[PET-OMat-S (machine-learned potential)] Pt4Bi7Sb in R3, -1.6% biaxial strain in the (0001) plane: total energy per atom referenced to zero strain = 4.010 meV/atom, average in-plane stress (σ_xx + σ_yy)/2 (tensile > 0) = -1.568 GPa
[DFT-PBE] W2MoSi6 in C222, +1% uniaxial strain along [001], other dimensions held: total energy per atom referenced to zero strain = 1.640 meV/atom, uniaxial stress σ (positive in tension) = 3.948 GPa
[MACE-MPA-0 (machine-learned potential)] lead monoxide, 2D sheet, +0.5% biaxial strain in its plane: total energy per atom referenced to zero strain = 0.321 meV/atom, mean in-plane 2D stress (positive = tensile) = 0.243 N/m
[WC] zinc-blende ZnS in F-43m, -2% uniaxial strain along [111]: total energy per atom referenced to zero strain = 2.876 meV/atom, uniaxial stress σ (positive in tension) = -2.397 GPa